Crystal; Space group; System; Theory; Remark; ²⁹Si a_iso [MHz]; Anisotropic part b of the silicon-29 hyperfine interaction (where A∥ = a + 2b) [MHz]
diamond cubic Si; Fd-3m; Sn on Si's site next to interstitial Co, charge +1, spin 1, about C2v symmetry, nucleus: Si with 4 Si at 2.35 to 2.36 Å, 4.53 Å from the atom with the most spin, mean of 4 alike; DFT-HSE06; the isotropic part lacks core polarization; -4.19; -0.56